With LAK on r²SCAN geometries, we obtain for an In atom (bonded to 5 O; 3.29 Å from the defect) at interstitial H (charge +1; as a hydroxyl; nearest metals Ga at 2.4 Å, In at 2.7 Å, Ga at 2.8 Å, In at 2.9 Å and In at 3.1 Å) in amorphous In-Ga oxide (In:Ga = 1:1) (remark: such values missed their lab check, which had only other elements; a learned potential made the glass; includes a lasting rearrangement of the glass) a quadrupole coupling C_Q of ¹¹⁵In of 159 MHz. Calculations on an In atom (bonded to 5 O at 2.06 to 2.38 Å) in In-Ga-Zn oxide (amorphous, 3:1:1 metal atomic ratio) (defect-free, quenched sample 4) with LAK on r²SCAN geometries (remark: such values missed their lab check, which had only other elements; a learned potential made the glass) yield a quadrupole coupling C_Q of ¹¹⁵In of 156 MHz. Calculations on an In atom (bonded to 5 O; 3.25 Å from the defect) at interstitial H (charge +1; as a hydroxyl; nearest metals Zn at 2.3 Å, Ga at 2.4 Å, Ga at 2.7 Å, Zn at 2.8 Å and Zn at 3.2 Å) in In-Ga-Zn oxide (amorphous, 1:1:4 metal atomic ratio) with LAK on r²SCAN geometries (remark: such values missed their lab check, which had only other elements; a learned potential made the glass; includes a lasting rearrangement of the glass) yield a quadrupole coupling C_Q of ¹¹⁵In of 282 MHz. With HSE06 on r²SCAN geometries, we obtain for an In atom (bonded to 5 O at 2.10 to 2.35 Å) in amorphous InGaZnO4 (cooled at 3 K/ps) (defect-free, quenched sample 7) (remark: such values missed their lab check, which had only other elements; a learned potential made the glass; the sign means little, as η is near 1) a quadrupole coupling C_Q of ¹¹⁵In of 169 MHz. Calculations on an In atom (bonded to 7 O at 2.13 to 2.63 Å) in amorphous In-Ga-Zn oxide (In:Ga:Zn = 10:1:1) (defect-free, quenched sample 4) with r²SCAN with semicore states (remark: such values missed their lab check, which had only other elements; a learned potential made the glass) yield a quadrupole coupling C_Q of ¹¹⁵In of 187 MHz. With HSE06 on r²SCAN geometries, we obtain for an In atom (bonded to 5 O; to 6 O without the defect; 2.42 Å from the defect) at an O vacancy holding two H (charge 0; as two H on metals; the missing O was bonded to 2 In and 1 Ga; nearest metals Ga at 1.8 Å, In at 2.1 Å, In at 2.4 Å, Ga at 3.4 Å and Zn at 3.5 Å) in In-Ga-Zn oxide (amorphous, 3:1:2 metal atomic ratio) (remark: such values missed their lab check, which had only other elements; a learned potential made the glass) a quadrupole coupling C_Q of ¹¹⁵In of -203 MHz. Calculations on an In atom (bonded to 6 O at 2.11 to 2.54 Å) in amorphous In-Ga-Zn oxide (In:Ga:Zn = 2:2:1) (defect-free, quenched sample 3) with LAK on r²SCAN geometries (remark: such values missed their lab check, which had only other elements; a learned potential made the glass) yield a quadrupole coupling C_Q of ¹¹⁵In of -114 MHz. Calculations on an In atom (bonded to 5 O; 3.92 Å from the defect) at an O vacancy holding one H (charge -1; as H on metal; the missing O was bonded to 3 In; nearest metals In at 2.1 Å, In at 2.1 Å, In at 2.2 Å, Ga at 3.3 Å and In at 3.3 Å) in amorphous In-Ga-Zn oxide (In:Ga:Zn = 2:1:2) with LAK on r²SCAN geometries (remark: such values missed their lab check, which had only other elements; a learned potential made the glass; metals trap two of the electrons, and in HSE06 such forms are almost never as stable as charge +1) yield a quadrupole coupling C_Q of ¹¹⁵In of 342 MHz. Calculations on an In atom (bonded to 5 O; 3.22 Å from the defect) at interstitial H (charge -1; as H on metal; nearest metals Zn at 1.6 Å, In at 1.8 Å, In at 3.2 Å, In at 3.4 Å and Ga at 3.5 Å) in In-Ga-Zn oxide (amorphous, 2:1:1 metal atomic ratio) with LAK on r²SCAN geometries (remark: such values missed their lab check, which had only other elements; a learned potential made the glass; usually not the lowest form at this charge; includes a lasting rearrangement of the glass) yield a quadrupole coupling C_Q of ¹¹⁵In of -214 MHz. Calculations on an In atom (bonded to 6 O at 2.14 to 2.47 Å) in amorphous In-Zn-O with In:Zn = 1:5 (defect-free, quenched sample 1) with HSE06 on r²SCAN geometries (remark: such values missed their lab check, which had only other elements; a learned potential made the glass) yield a quadrupole coupling C_Q of ¹¹⁵In of 187 MHz. With r2SCAN, we obtain for an In atom (bonded to 5 O; 2.79 Å from the defect) at an O vacancy holding two H (charge +2; as one H on metal and a hydroxyl; the missing O was bonded to 1 In, 1 Ga and 1 Zn; nearest metals Zn at 1.7 Å, Ga at 2.0 Å, In at 2.8 Å, Zn at 3.3 Å and Zn at 3.3 Å) in In-Ga-Zn oxide (amorphous, 5:1:6 metal atomic ratio) (remark: such values missed their lab check, which had only other elements; a learned potential made the glass) a quadrupole coupling C_Q of ¹¹⁵In of 241 MHz and a field-gradient asymmetry η of 0.63. Calculations on an In atom (bonded to 5 O; 3.62 Å from the defect) at an O vacancy (charge +2; the missing O was bonded to 4 In; nearest metals In at 2.1 Å, In at 2.2 Å, In at 2.4 Å, In at 2.8 Å and In at 3.6 Å) in amorphous In-Zn-O with In:Zn = 5:1 with LAK on r²SCAN geometries (remark: such values missed their lab check, which had only other elements; a learned potential made the glass) yield a quadrupole coupling C_Q of ¹¹⁵In of 165 MHz. With HSE06 on r²SCAN geometries, we obtain for an In atom (bonded to 6 O; 3.38 Å from the defect) at an O vacancy (charge +2; the missing O was bonded to 2 In and 1 Ga; nearest metals Ga at 1.8 Å, In at 2.5 Å, In at 2.6 Å, In at 2.9 Å and In at 3.4 Å) in amorphous In-Ga-O with In:Ga = 2:1 (remark: such values missed their lab check, which had only other elements; a learned potential made the glass; includes a lasting rearrangement of the glass) a quadrupole coupling C_Q of ¹¹⁵In of 181 MHz. Calculations on an In atom (bonded to 5 O at 2.05 to 2.32 Å) in amorphous In2O3 (defect-free, quenched sample 2) with HSE06 on r²SCAN geometries (remark: such values missed their lab check, which had only other elements; a learned potential made the glass; the sign means little, as η is near 1) yield a quadrupole coupling C_Q of ¹¹⁵In of 328 MHz. With r2SCAN, we obtain for an In atom (bonded to 6 O; 2.76 Å from the defect) at interstitial H (charge +1; as a hydroxyl; nearest metals Zn at 2.4 Å, In at 2.6 Å, Ga at 2.6 Å, In at 2.8 Å and In at 3.1 Å) in In-Ga-Zn oxide (amorphous, 5:1:3 metal atomic ratio) (remark: such values missed their lab check, which had only other elements; a learned potential made the glass) a quadrupole coupling C_Q of ¹¹⁵In of 265 MHz and a field-gradient asymmetry η of 0.34. Calculations on an In atom (bonded to 5 O; 3.88 Å from the defect) at an O vacancy (charge +2; the missing O was bonded to 1 In and 2 Ga; nearest metals Ga at 1.8 Å, Ga at 2.2 Å, In at 2.7 Å, Ga at 3.5 Å and Ga at 3.5 Å) in amorphous In-Ga-O with In:Ga = 1:2 with r2SCAN (remark: such values missed their lab check, which had only other elements; a learned potential made the glass; includes a lasting rearrangement of the glass) yield a quadrupole coupling C_Q of ¹¹⁵In of -215 MHz and a field-gradient asymmetry η of 0.79. With LAK on r²SCAN geometries, we obtain for an In atom (with a share of the trapped electrons; neighbours O at 2.13, 2.18, 2.19 and 2.32 Å; nearest metal In at 2.72 Å; 3.2 Å from the defect) at interstitial H (charge -1; as a hydroxyl; nearest metals Zn at 2.4 Å, Ga at 2.5 Å, Zn at 3.0 Å, In at 3.2 Å and Ga at 3.3 Å) in In-Ga-Zn oxide (amorphous, 4:2:3 metal atomic ratio) (remark: such values missed their lab check, which had only other elements; a learned potential made the glass; it may ionize in a larger cell; metals trap two of the electrons, and in HSE06 such forms are almost never as stable as charge +1; includes a lasting rearrangement of the glass) a quadrupole coupling C_Q of ¹¹⁵In of 352 MHz and a field-gradient asymmetry η of 0.87. With r2SCAN, we obtain for an In atom (bonded to 5 O at 2.03 to 2.24 Å) in amorphous In-Ga oxide (In:Ga = 3:1) (defect-free, quenched sample 2) (remark: such values missed their lab check, which had only other elements; a learned potential made the glass) a quadrupole coupling C_Q of ¹¹⁵In of 454 MHz and a field-gradient asymmetry η of 0.14. Calculations on an In atom (bonded to 5 O; 2.54 Å from the defect) at an O vacancy holding two H (charge +2; as one H on metal and a hydroxyl; the missing O was bonded to 2 In and 2 Zn; nearest metals Zn at 1.9 Å, In at 2.0 Å, In at 2.3 Å, Zn at 3.0 Å and Zn at 3.5 Å) in amorphous In-Zn oxide (In:Zn = 1:2) with HSE06 on r²SCAN geometries (remark: such values missed their lab check, which had only other elements; a learned potential made the glass) yield a quadrupole coupling C_Q of ¹¹⁵In of 109 MHz.